GGA-PBE gives Cs₂PbSe₂ in C2/c, no. 15 a total magnetic moment per atom of 0.00 μB/atom. r2SCAN, of the electrons alone, at long wavelengths gives SrTeO3 in R3c a refractive index n of 1.919 and a birefringence magnitude of 0.093. r2SCAN+rVV10 predicts that CsF₃Ge in R3m, no. 160 has a highest zone-centre vibrational wavenumber excluding the longitudinal-optical (LO) shift of 477 1/cm, a dominant Raman peak position (120–400 cm⁻¹ window) of 279 1/cm, a dS/dΩ of the strongest Raman line within 120–400 cm⁻¹ of 14.7 10⁻⁹ per cm and steradian, a total Raman efficiency S_tot in the 120–400 cm⁻¹ window without LO lines of 20.3 10⁻⁹ per cm and steradian and an area of the most intense Raman band in the 120–400 cm⁻¹ range as a percentage of the full-spectrum area of 10 %. HSE06 hybrid DFT gives In₄SSeTe₄ in P3m1, no. 156 a theoretical E_g of 1.30 eV. r2SCAN meta-GGA predicts that CuScSi in P4/nmm, no. 129 has a cell volume per atom of 15.9 A^3/atom. r2SCAN+rVV10 gives FI₂KO₅ in Cm, no. 8 a hydrostatic piezoelectric strain constant of 37.0 pC/N, a max. piezoelectric shear coefficient d_shear of 91.1 pC/N and a largest squared coupling factor of the thickness-shear mode of 39.9 %. r2SCAN+rVV10, from the Fermi surface gives ClMg₃RuY₃ in P4/nmm, no. 129 an average plasma frequency of 2.89 eV. r2SCAN+rVV10 predicts that RbKPdP2 in Cmcm has a total magnetic moment per atom of 0.00 μB/atom.